Simulation summary

DFT (LDA) gives Ag2MgSe4Si (I-42m, tetragonal) a calculated band gap of 0.5 eV. HISS predicts that half-Heusler BiCuMg (pressure: 3 GPa) has a calculated band gap of 0.0 eV. MN15-L predicts that LaAgCdSb2 (P3m1) (at 1 GPa) (remark: doubtful: the gap is so narrow that the bands may be crossed or inverted) has a calculated band gap of 0.1 eV. DFT-PBEsol predicts that AlLiO4Zn2 (I-42m, tetragonal) has a calculated band gap of 2.4 eV. DD-RSH-CAM gives HfMgO5Si (C2/c, monoclinic) a calculated band gap of 8.2 eV. evGW0@r2SCAN gives S2Se4SnZr2 (P3m1, trigonal) (at the lattice parameters of Zr2TiS2Se4) a calculated band gap of 0.8 eV. GW (G₀W₀@r2SCAN) predicts that AuInLiSc (F-43m, cubic) has a calculated band gap of 0.4 eV. r2SCANh gives Cs2SiP2 (Ibam) a calculated band gap of 2.1 eV. hybrid DFT (HSE06) gives Cd2HgS2Se (P1, triclinic) a calculated band gap of 1.4 eV. optB88-vdW predicts that AlAsGa3N3 (P3m1, trigonal) (+1.2% shear deformation between [1-100] and [11-20]) has a calculated band gap of 0.0 eV. DFT-PBEsol predicts that CdZnIn4O8 (R3m) (+1.6% biaxial strain in the (0001) plane, other dimensions held) has a calculated band gap of 0.3 eV. DFT-PBEsol gives AsBi2La (C2/m, monoclinic) a calculated band gap of 0.0 eV. MS1 gives AlCaGe2Mg (I-4m2, tetragonal) a calculated band gap of 0.0 eV. HISS gives HfIr6Ru (P4/mmm, tetragonal) a calculated band gap of 0.0 eV. hybrid DFT (HSE06) predicts that ordered In0.75Al0.25N (Amm2, orthorhombic) has a calculated band gap of 1.2 eV. hybrid DFT (HSE06) predicts that stannite CdCu2Se4Sn (I-42m, tetragonal) has a calculated band gap of 0.7 eV. As measured, it has a band gap of 0.96 eV (tetragonal).